- transition-state structure for Si diffusing into the Nb(110) slab, 1.6 Si atoms/nm², between the most stable surface site and the most stable site 2.15–4.3 Å below the surface: rev-vdW-DF2 (remark: the saddle leads to a state with a displaced host atom) Si vib. freq. (fixed host, lower of 2 modes ⊥ to path) 294 cm-1, higher frequency of the two Si modes orthogonal to the reaction coordinate in a rigid host 513 cm-1